Computed values

Task: estimate the r²SCAN+rVV10 result for the (11$\bar{2}$) face of TaPt$_2$S$_4$ [C2/m] (remark: perhaps lowered by a distortion).
Answer: surface energy γ 0.24 J m-2

Task: estimate the HSE06+D3 result for Ge$_2$P$_2$Se$_6$ [Pc].
Answer: theoretical band gap 2.18 eV

Q: What does r²SCAN give for Ca$_2$HfO$_4$ [Pbam]?
A: The shear modulus is 76 GPa and the elastic modulus (E) is 192 GPa.

Q: What does r²SCAN+rVV10 give for Mg$_9$Sb$_2$AsN$_3$ [P$\bar{3}$m1]?
A: The shear modulus is 73 GPa and the elastic modulus (E) is 172 GPa.

Q: What does r²SCAN give for NaMo$_6$Sb$_2$ [I4/mmm]?
A: The average surface energy of the equilibrium crystal shape is 0.74 J m-2, the Wulff area fraction of the main facet family is 62 %, the flatness of the equilibrium crystal habit is 3.55, the elongation of the Wulff shape is 1, the sphericity of the Wulff shape is 0.69 and the E$_{form}$ (5 nm NP) is 0.103 eV per atom.

Q: What does r²SCAN+U+rVV10 give for NaGdTi16Ge14O48 [R3]?
A: The V/N is 13.3 Å3/atom.

Task: estimate the r²SCAN+rVV10 result for Se$_7$S$_2$ [C2].
Answer: V/N 26.3 Å3/atom

Q: What does revTPSS give for MoTc2Si [Fm-3m]?
A: The theoretical band gap is 0.00 eV.

Task: estimate the r²SCAN+rVV10 result for BaCuSi [P63/mmc].
Answer: V/N 24.8 Å3/atom

Q: What does RPBE give for the (001) face of MgV$_{10}$Cu$_7$ [Amm2]?
A: The DFT-RPBE adsorption energy E$_{ad}$ of molecularly adsorbed CO$_2$ is -0.71 eV.

Q: What does r²SCAN give for CaTa2O6 [Pbcn]?
A: The STH binding energy is 0.75 eV and the separation between the STH level and the top of the valence band is 2.14 eV.

Task: estimate the r²SCAN+rVV10 result for Sc2S3 [P21/m].
Answer: ρ 2.88 g/cm³, energy relative to competing phases 73 meV per atom and E$_{coh}$ 5.67 eV per atom
Experiment gives Sc2S3 (Fddd) a density of 2.89 g/cm³ (pycnometer) and a cohesive energy of 5.71 eV per atom (heats of formation).

Task: estimate the r²SCAN result for the (110) face of CaIn$_2$O$_4$ [P4$_1$22].
Answer: E$_{vac}$ − E$_{VBM}$ 5.42 eV

Task: estimate the r²SCAN result for the (11$\bar{2}$0) face of Cu$_7$InAl$_6$O$_{14}$ [P6$_3$/m].
Answer: surface energy γ 1.15 J m-2

Task: estimate the r²SCAN result for NaSr$_2$(SO$_4$)$_2$(OH) [P3$_1$21].
Answer: shear modulus 27 GPa and elastic modulus (E) 69 GPa

Task: estimate the r²SCAN result for FeCo$_2$Pt$_6$ [P$\bar{3}$1m].
Answer: shear modulus 77 GPa and elastic modulus (E) 209 GPa

Q: What does r²SCAN+rVV10 give for HgSn$_{15}$S$_{16}$ [Cmc2$_1$]?
A: The V/N is 24.7 Å3/atom.

Q: What does r²SCAN+rVV10 give for a neutral Ag vacancy in RbAgZrSeS2 [Cmcm] (Ag-rich)?
A: The formation enthalpy is 0.21 eV.

Task: estimate the r²SCAN result for neutral v$_{\mathrm{O}}$ in delafossite CuScO$_2$ [R$\bar{3}$m].
Answer: change in net magnetic moment per vacancy 0.00 μ_B

Task: estimate the PBEsol result for neutral v$_{\mathrm{Nb}}$ in Na$_4$YNbO$_6$ [C2] (Nb-rich limit).
Answer: formation enthalpy 15.27 eV

Task: estimate the r²SCAN+D4 result for Ta5O11Cl2 [Amm2].
Answer: energy of exfoliation 8.6 meV Å⁻² and exfoliation energy E$_{exf}$ (dispersion term omitted) 2.6 meV Å⁻²

Task: estimate the r²SCAN result for Hf3Zn2C2 [R-3m].
Answer: average surface energy of the equilibrium crystal shape 1.54 J m-2, Wulff area fraction of the main facet family 42 %, flatness of the equilibrium crystal habit 1.29, elongation of the Wulff shape 1, sphericity of the Wulff shape 0.86 and E$_{form}$ (5 nm NP) -0.479 eV per atom

Task: estimate the RPBE result for the (2$\bar{1}$$\bar{1}$1) face of Ni$_2$Pt$_7$ [P$\bar{3}$1m].
Answer: surface energy γ 1.34 J m-2

Task: estimate the r²SCAN result for IrGaGe [F$\bar{4}$3m].
Answer: bulk modulus B$_0$ 149 GPa

Task: estimate the r²SCAN result for MnFe3PTe2Cl2 [Pc] (remark: the magnetic order is undecided).
Answer: net magnetic moment μ 0.00 μ_B/atom

Q: What does r²SCAN give for TaAg$_6$Al$_2$ [I4/mmm]?
A: The net magnetic moment μ is 0.00 μ_B/atom.

Q: What does r²SCAN+rVV10 give for ReTe$_3$ [I4mm]?
A: The V/N is 32.0 Å3/atom.

Q: What does r²SCAN+rVV10, against HSE06's band edges give for Si on P's site in IrSbPS4Br3 [P-1]?
A: The donor energy level below the bottom of the conduction band is 1.74 eV, the E$_A$ − E$_V$ is 0.86 eV, the ionisation energy of the defect's deepest level with respect to the closer band edge is 0.86 eV, the acceptor-related emission peak energy is 1.33 eV and the defect capture barrier E$_b$ (classical) is 1.17 eV.

Q: What does r²SCAN+rVV10 give for La6GeTe7 [P21]?
A: The V/N is 31.7 Å3/atom.

Task: estimate the r²SCAN result for Sc3InO6 [R3].
Answer: bulk modulus B$_0$ 186 GPa

Task: estimate the HSE06+D3 result for alpha-SnO [P4/nmm].
Answer: theoretical band gap 0.00 eV
Measurements on it find a band gap of 0.7 eV.

Q: What does r²SCAN give for LiSrCaMg$_2$ScN$_4$ [P2$_1$/m]?
A: The ρ is 3.41 g/cm³, the energy relative to competing phases is 40 meV per atom and the E$_{coh}$ is 4.27 eV per atom.